Computed values

Formula, Space group, System, expt., Theory, Result
monoclinic In2Ge2O7(110) surface, -, 15.9 Å thick film, -, PET-OMAD-S (machine-learned potential), surface energy per unit area 0.97 J m-2
hexagonal GaTe, P63/mmc, "sheet, 1 layer", -, PBE+D3(BJ), formation energy per atom -0.24 eV/atom
Na3In2CoO6(010) surface, "C2/m, No. 12", 14.1 Å thick film, -, hybrid DFT (HSE06), calculated min. direct gap 2.959 eV
In2AlP2As, Imm2, "(100) surface, 6.2 Å film", -, DFT-PBE, average nearest-neighbour interatomic distance 2.454 Å; z_max − z_min of the slab's atomic positions 4.613 Å; shortest interatomic distance 2.333 Å
TlGaAlP3, Imm2, "(010) surface, 8.0 Å film", -, DFT-PBE, average nearest-neighbour interatomic distance 2.407 Å; z_max − z_min of the slab's atomic positions 6.658 Å; shortest interatomic distance 2.340 Å
SiO2(100) surface, "I41/amd, No. 141", 3.5 Å thick film, SiO2 (amorphous): ionisation energy 9.4 eV, DFT (r2SCAN), ionization energy 8.43 eV
HfZrC2, R-3m, "(10-10) surface, 5.7 Å film", -, PET-OMat-S (machine-learned potential), surface energy per unit area 3.40 J m-2
Cd3CoSeS3, Amm2, -, -, PET-OMat-S (machine-learned potential), bulk modulus K 52 GPa